Simulation summary

hexagonal LaCo$_3$Cu$_2$ [P6/mmm, #191]
functional: r2SCAN
g(E$_F$): 0.35 per eV per atom

trigonal RbCr(SO$_4$)$_2$ [P-3, #147]
functional: r2SCAN+U
electron eff. mass (ab plane): 41 m_e

monoclinic Tl$_2$NpPuS$_4$ [P2/m, #10]
functional: r2SCAN+rVV10
magnitude of the Np spin magnetic moment with spin-orbit coupling: 3.44 Bohr magnetons
magnitude of the Pu spin magnetic moment with spin-orbit coupling: 4.59 Bohr magnetons

monoclinic TlIn$_5$I$_6$ [C2/m, #12]
functional: r2SCAN+rVV10
I 5p orbital occupancy per atom: 5.2
VBM-referenced center of mass of the occupied I 5p partial DOS: -2.85 eV

tetragonal Fe$_3$NiPt$_{12}$ [P4/mmm, #123]
functional: r2SCAN
g(E$_F$): 0.69 per eV per atom

monoclinic Ta$_3$W [P2/m, #10]
functional: r2SCAN
free-carrier plasma frequency: 7.18 eV
RMS Fermi velocity: 5.97 ×10⁵ m/s
resistivity–mean free path product (ρλ): 6.09 ×10⁻¹⁶ Ω m²
lowest free-carrier plasma energy: 6.64 eV
maximum plasma energy ħω_p: 7.98 eV
figure of merit ρλ along the optimal transport axis: 4.94 ×10⁻¹⁶ Ω m²

BeRe2O8 [P-3m1]
functional: HSE06
calculated E$_{gap}$: 5.17 eV

YRh2Sn [I4/mmm]
functional: r2SCAN
Im ε$_{inter}$ at ħω = 3 eV: 15
Im ε$_{inter}$ at ħω = 5 eV: 11

hexagonal Ca$_2$Y$_3$Si$_3$O$_{13}$ [P6$_3$/m, #176]
functional: r2SCAN
formation enthalpy: -3.40 eV atom⁻¹

orthorhombic Rb$_2$CrBr$_4$Cl$_2$ [Cmme, #67]
functional: r2SCAN+U+rVV10
Rb 4p orbital occupancy per atom: 6.0
VBM-referenced center of mass of the occupied Rb 4p partial DOS: -9.16 eV
Cr 3d orbital occupancy per atom: 4.6
VBM-referenced center of mass of the occupied Cr 3d partial DOS: -2.14 eV
Br 4p orbital occupancy per atom: 5.4
VBM-referenced center of mass of the occupied Br 4p partial DOS: -1.71 eV

Sr2NiV11O22 [Pm]
functional: r2SCAN+U
average Bader volume of Sr: 16.3 Å³
average Bader volume of Ni: 9.8 Å³
average Bader volume of V: 7.4 Å³
average Bader volume of O: 11.7 Å³

monoclinic BaSr$_6$Ir [C2/c, #15], 193Ir nuclear gamma resonance (NGR) spectrum
functional: r2SCAN
Ir Mössbauer isomer shift with respect to iridium metal: 2.97 mm/s

orthorhombic Ba$_2$ScSnTe$_5$ [Cmc2$_1$, #36]
functional: r2SCAN+rVV10
Sn 5p orbital occupancy per atom: 2.1
Te 5s orbital occupancy per atom: 1.8
occupied Te 5s band center relative to the Fermi level: -11.12 eV
Te 5p orbital occupancy per atom: 4.8
occupied Te 5p band center relative to the Fermi level: -2.63 eV

triclinic WNBr$_3$ [P-1, #2]
functional: r2SCAN+rVV10 shifted to the HSE06 gap
static refractive index n(0): 2.47
electronic part of the relative permittivity (ε$_{el}$): 6.09
refractive index at 589 nm: 3.04
long-wavelength Δn: 0.184
double refraction for 589 nm light: 0.362
threshold energy for direct absorption of 1 per micrometer: 2.25 eV

monoclinic Ba$_3$V$_4$S$_{13}$ [C2/c, #15]
functional: r2SCAN+rVV10
volume: 26.4 A^3/atom

tetragonal Y$_2$Ir$_5$InB$_2$ [P4/mbm, #127]
functional: r2SCAN
average interband contribution to Im(ε) in the 800–2500 nm range: 26

cubic NiAsP [P2$_1$3, #198]
functional: HSE06
calculated E$_{gap}$: 0.00 eV

Hf3O [P6322]
functional: r2SCAN
magnitude of the O quadrupole coupling constant: 0.359 MHz
highest ν$_{NQR}$(O): 0.108 MHz

monoclinic SrMn$_3$O(PO$_4$)$_3$ [P2$_1$/m, #11]
functional: r2SCAN+U
valence-band separation E$_{v1}$ − E$_{v2}$ within the VBM spin channel: 0.11 eV

Lu2CoGe2 [C2/m]
functional: r2SCAN
Ge 4s orbital occupancy per atom: 1.3
occupied Ge 4s band center relative to the Fermi level: -9.12 eV
Ge 4p orbital occupancy per atom: 3.0
occupied Ge 4p band center relative to the Fermi level: -3.14 eV

TlSrSeI [R3m]
functional: r2SCAN+rVV10
E above hull: 66 meV/atom
cohesive energy: 3.60 eV atom⁻¹
ρ: 5.67 g/cm³
formation energy with SOC: -1.449 eV atom⁻¹

CsPaI6 [R-3m]
functional: r2SCAN+rVV10
formation enthalpy: -1.26 eV atom⁻¹

MgNbZnIn [Pmmm]
functional: r2SCAN
Im ε$_{inter}$ at ħω = 0.5 eV: 15
Im ε$_{inter}$ at ħω = 0.75 eV: 9.4
Im ε$_{inter}$ at ħω = 1 eV: 13
Im ε$_{inter}$ at ħω = 1.25 eV: 15
Im ε$_{inter}$ at ħω = 1.5 eV: 18
Im ε$_{inter}$ at ħω = 2 eV: 17

monoclinic HfVTe$_4$ [P2/m, #10]
functional: r2SCAN+rVV10
g(E$_F$): 0.34 per eV per atom